Computed values

Q: What does r2SCAN, of the electrons alone, at long wavelengths give for cubic GeS (P2_13)?
A: The birefringence is 0.000 and the optical index n is 3.072.
In the lab, GeS (Pnma) shows a refractive index of 3.267 (at 589 nm).

Task: estimate the HSE06, of the electrons alone, at long wavelengths result for orthorhombic CaF2.
Answer: birefringence 0.000 and optical index n 1.492
In the lab, CaF2 (Fm-3m) shows a size of the birefringence of 0.0025 (evaporated film, from columnar microstructure, optic axis normal to film) and a refractive index of 1.43 (mean index).

Q: What does r2SCAN, of the electrons alone, at long wavelengths give for orthorhombic K2TiS3 (Cmcm)?
A: The birefringence is 0.629.

Task: estimate the r2SCAN, of the electrons alone, at long wavelengths result for monoclinic ZrV2O6F2 (C2/m).
Answer: birefringence 0.331 and optical index n 1.954

Task: estimate the r2SCAN, of the electrons alone, at long wavelengths result for monoclinic LiAuS2 (C2/m).
Answer: birefringence 1.994

Task: estimate the r2SCAN, of the electrons alone, at long wavelengths result for rhombohedral K3AuPo2 (R-3c).
Answer: birefringence 0.746 and optical index n 2.158

Task: estimate the r2SCAN, of the electrons alone, at long wavelengths result for Ba2MgCl6 (P-62m).
Answer: birefringence 0.028 and optical index n 1.817
Experimentally, Ba2MgCl6 (phase not stated) has a refractive index of 1.718 (at 589 nm, least principal value).

Q: What does r2SCAN, of the electrons alone, at long wavelengths give for monoclinic CsLiHf2S5 (Cm)?
A: The birefringence is 0.539 and the optical index n is 2.191.

Task: estimate the r2SCAN, of the electrons alone result for TaOF3 (Cmcm).
Answer: birefringence 0.260 and optical index n 1.763

Task: estimate the r2SCAN, of the electrons alone result for Sr4BN3F2 (R-3m).
Answer: birefringence 0.058 and optical index n 1.906

Q: What does r2SCAN, of the electrons alone, at long wavelengths give for NaLiS2 (P63/mmc)?
A: The birefringence is 0.318.

Task: estimate the r2SCAN, of the electrons alone, at long wavelengths result for orthorhombic CsCuSe4 (P2_12_12_1).
Answer: birefringence 1.042 and optical index n 2.713

Q: What does r2SCAN, of the electrons alone, at long wavelengths give for monoclinic LiBF4 (Cc)?
A: The birefringence is 0.002 and the optical index n is 1.264.

Q: What does r2SCAN, of the electrons alone, at long wavelengths give for rhombohedral Pb2PoSe (R-3m)?
A: The birefringence is 0.192 and the optical index n is 5.000.

Task: estimate the HSE06, of the electrons alone, at long wavelengths result for tetragonal Rb3YF6 (I4/mmm).
Answer: birefringence 0.027 and optical index n 1.345

Q: What does r2SCAN, of the electrons alone, at long wavelengths give for rhombohedral Ca2PdTe (R-3m)?
A: The birefringence is 0.351 and the optical index n is 3.571.

Q: What does r2SCAN, of the electrons alone, at long wavelengths give for monoclinic TiReO5(CN) (Cm)?
A: The birefringence is 0.195 and the optical index n is 2.187.

Task: estimate the r2SCAN, of the electrons alone, at long wavelengths result for tetragonal PbTiO3 (P4mm).
Answer: birefringence 0.084 and optical index n 2.520
As measured, it has a refractive index of 2.75 (tetragonal, at 589 nm).

Task: estimate the r2SCAN, of the electrons alone result for monoclinic HfSe2I2 (C2/m).
Answer: birefringence 0.426 and optical index n 2.428

Q: What does HSE06, of the electrons alone, at long wavelengths give for tetragonal KClF2 (P4/mmm)?
A: The birefringence is 0.302 and the optical index n is 1.467.

Q: What does r2SCAN, of the electrons alone, at long wavelengths give for CsTlRe2O8 (R-3)?
A: The birefringence is 0.041 and the optical index n is 1.720.

Q: What does r2SCAN, of the electrons alone, at long wavelengths give for tetragonal LaOBr (P4/nmm)?
A: The birefringence is 0.065 and the optical index n is 2.090.
In the lab, LaOBr (tetragonal, P4/nmm) shows a refractive index of 2 (Tb- or Tm-doped phosphor).

Task: estimate the r2SCAN, of the electrons alone result for Tl2AgCuI4 (I-42m).
Answer: birefringence 0.071 and optical index n 2.536

Q: What does r2SCAN, of the electrons alone give for tetragonal CuGaI4 (I-4)?
A: The birefringence is 0.105 and the optical index n is 2.206.

Q: What does HSE06, of the electrons alone, at long wavelengths give for elpasolite Cs2NaYF6 (Fm-3m)?
A: The birefringence is 0.000 and the optical index n is 1.460.

Q: What does r2SCAN, of the electrons alone give for orthorhombic NbVO5 (Pmn2_1)?
A: The birefringence is 0.219 and the optical index n is 2.258.

Task: estimate the r2SCAN, of the electrons alone, at long wavelengths result for trigonal SrZn2P2 (P-3m1).
Answer: birefringence 0.092 and optical index n 3.090

Task: estimate the r2SCAN, of the electrons alone result for triclinic LiZnBO3 (P-1).
Answer: birefringence 0.071 and optical index n 1.726

Q: What does r2SCAN, of the electrons alone, at long wavelengths give for rhombohedral K3AuSe2 (R-3c)?
A: The birefringence is 0.386 and the optical index n is 1.895.

Task: estimate the r2SCAN, of the electrons alone, at long wavelengths result for cubic K3SbSe4 (I-43m).
Answer: birefringence 0.000 and optical index n 2.125

Q: What does r2SCAN, of the electrons alone, at long wavelengths give for orthorhombic CsNbB2O6 (Pmn2_1)?
A: The birefringence is 0.054 and the optical index n is 1.814.

Q: What does r2SCAN, of the electrons alone, at long wavelengths give for tetragonal Na2CaSnTe4 (I-42m)?
A: The birefringence is 0.049 and the optical index n is 2.724.